DFT results

## orthorhombic Sc5PAs4 (space group Immm)
AM05 results
density of states within about 0.2 eV of the Fermi level: 0.137 states/eV per atom

## hexagonal Hf3Zr3CoBi2 (space group P-62m)
PBEsol results
density of states within about 0.2 eV of the Fermi level: 0.740 states/eV per atom

## tetragonal PtAg3 (space group I4/mmm), on the lattice of PtZn3
OFR2 results
density of states within about 0.2 eV of the Fermi level: 0.282 states/eV per atom
mean Fermi velocity: 9.529 10⁵ m/s

## monoclinic Ba2LaRhO6 (space group C2/m)
PBEsol results
density of states within about 0.2 eV of the Fermi level: 0.397 states/eV per atom
spin polarisation near the Fermi level: -90.17 %
largest spin moment on one atom: 1.087 μB

## orthorhombic MoOs3 (space group Pmmn), +1.5% biaxial strain in the (100) plane, other dimensions held
PBEsol results
density of states within about 0.2 eV of the Fermi level: 0.782 states/eV per atom
energy relative to the unstrained cell: 17.41 meV/atom
mean in-plane stress, positive in tension: 12.51 GPa

## tetragonal CePdAs2 (space group P4/nmm)
PBEsol+SOC results
density of states within about 0.2 eV of the Fermi level: 0.971 states/eV per atom

## cubic VIrCoSn (space group F-43m), on the lattice of MnIrCoSn
PBEsol results
density of states within about 0.2 eV of the Fermi level: 0.989 states/eV per atom
mean Fermi velocity: 1.583 10⁵ m/s
spin polarisation near the Fermi level: 36.55 %
largest spin moment on one atom: 1.362 μB

## MnPtNiGa (space group F-43m), at 12 GPa
LDA results
density of states within about 0.2 eV of the Fermi level: 0.627 states/eV per atom
mean Fermi velocity: 4.394 10⁵ m/s
spin polarisation near the Fermi level: -28.49 %
largest spin moment on one atom: 3.198 μB

## tetragonal CaPt2GaPb (space group P4/nmm)
N12-SX results
density of states within about 0.2 eV of the Fermi level: 0.334 states/eV per atom

## IrCo2Cu2Al5 (space group C2/m)
r²SCAN results
density of states within about 0.2 eV of the Fermi level: 0.457 states/eV per atom

## rock-salt TaC (space group Fm-3m), -0.8% biaxial strain in the (001) plane
r²SCAN results
density of states within about 0.2 eV of the Fermi level: 0.292 states/eV per atom
mean Fermi velocity: 10.26 10⁵ m/s
energy relative to the unstrained cell: 4.041 meV/atom
mean in-plane stress, positive in tension: -7.317 GPa

## orthorhombic RuCo2NiIrAl5 (space group Amm2)
r²SCAN results
remark: doubtful: the cells may be in different spin or electronic states, so their differences needn't come from the stated change
density of states within about 0.2 eV of the Fermi level: 0.285 states/eV per atom

## rhombohedral Rh2RuAl4 (space group R3m), +2% biaxial strain in the (0001) plane
r²SCAN results
remark: doubtful: the average over energy may be far from the value at the Fermi level itself, and can even change the other way
density of states within about 0.2 eV of the Fermi level: 0.688 states/eV per atom

## tetragonal CuNi5Zn2 (space group I4/mmm), on the lattice of CuNi5Al2
r²SCAN results
density of states within about 0.2 eV of the Fermi level: 0.764 states/eV per atom
spin polarisation near the Fermi level: -56.16 %
largest spin moment on one atom: 0.516 μB

## Ca2Pd6Ga (space group C2/m), +2% uniaxial strain along [100]
rev-vdW-DF2 results
density of states within about 0.2 eV of the Fermi level: 0.372 states/eV per atom

## tetragonal TaMoCo4Al2 (space group P4/mmm), +1.5% biaxial strain in the (001) plane
MGGAC results
density of states within about 0.2 eV of the Fermi level: 0.307 states/eV per atom
spin polarisation near the Fermi level: 95.48 %
largest spin moment on one atom: 1.312 μB